Simulation summary

With r2SCAN, we obtain for PbCa3Sr3S8 (R-3m) a lowest optical phonon at the zone centre (negative if imaginary) of 70.27 cm⁻¹.